Calculated properties

compound & system & theory & remark & result \\
\hline
initially clean Mo(100) surface with N at a coverage of 5.1 × 10¹⁴ cm⁻² & recoil ejection of Mo from the surface, θ = 0° kick along the outward normal to Mo, anchored by 9 Mo-Mo and 2 Mo-N bonds, 0.44 Å below the highest atom, 0.79 nm² cell, 0 K & RPBE on r2SCAN geometries & the same calculation in r2SCAN missed its lab check on differences between elements' cohesive energies & frozen-atom removal energy (to take neutral Mo far away with every atom frozen) 7.31 eV \\
gaseous CF3CH2I & name: 1,1,1-trifluoro-2-iodoethane & G0W0@ωB97X-D3(BJ)//ωB97X-D3(BJ) & - & binding energy of occupied level 1 (counted from the highest, with levels of like energy grouped) 10.2 eV; binding energy of occupied level 2 (counted from the highest, with levels of like energy grouped) 13.2 eV; binding energy of occupied level 3 (counted from the highest, with levels of like energy grouped) 14.6 eV; binding energy of occupied level 4 (counted from the highest, with levels of like energy grouped) 15.4 eV; binding energy of occupied level 5 (counted from the highest, with levels of like energy grouped) 15.5 eV; binding energy of occupied level 6 (counted from the highest, with levels of like energy grouped) 16.0 eV \\